Calculated properties

monoclinic HfO2 (P21/c), Rh on Hf's site, net spin 3 μB at charge +2 and 2 μB at charge +1; DD-r2SCAN (remark: the same atoms are lower as another defect; the spin is unsure; a lower electronic state was found; such values missed their lab check); effective vibrational quantum ħΩ at charge +2 along the generalized coordinate Q between charge states +2 and +1: 27 meV; relaxation energy in charge state +1, from the equilibrium geometry of charge state +2: 1.24 eV; Huang–Rhys factor on the q = +1 potential energy surface, starting from the q = +2 structure: 36; effective vibrational quantum ħΩ at charge +1 along the generalized coordinate Q between charge states +2 and +1: 30 meV; free-to-bound emission linewidth at 0 K (electron capture in charge state +2): 0.53 eV
beta-Si3N4 (P63/m), interstitial H next to interstitial O, net spin 1 μB at charge 0 and 0 μB at charge -1, in a metastable form at charge 0; hybrid DFT (HSE06) (remark: one charge is never the lowest (negative U); such values missed their lab check); effective vibrational quantum ħΩ at charge 0 along the generalized coordinate Q between charge states 0 and -1: 41 meV; relaxation energy in charge state -1, from the equilibrium geometry of charge state 0: 1.46 eV; Huang–Rhys factor on the q = -1 potential energy surface, starting from the q = 0 structure: 30; effective vibrational quantum ħΩ at charge -1 along the generalized coordinate Q between charge states 0 and -1: 44 meV; free-to-bound emission linewidth at 0 K (electron capture in charge state 0): 0.60 eV